{"formula": "tetragonal CuAgZn₆", "sg": "P4/mmm", "xc": "r²SCAN", "colour CIELAB (L*)": 87, "colour CIELAB (a*)": 0.00, "colour CIELAB (b*)": -1, "colour CIELAB (C*)": 1}
{"formula": "orthorhombic Fe₃Co", "sg": "Immm", "xc": "r²SCAN", "remark": "metallic, and in good metals electrons carry most of the heat", "bulk over shear modulus": 1.90, "longitudinal sound speed [km/s]": 6.33, "transverse sound speed [km/s]": 3.52, "mean sound speed [km/s]": 3.92, "Debye temperature [K]": 517, "minimum lattice thermal conductivity [W/(m K)]": 1.5}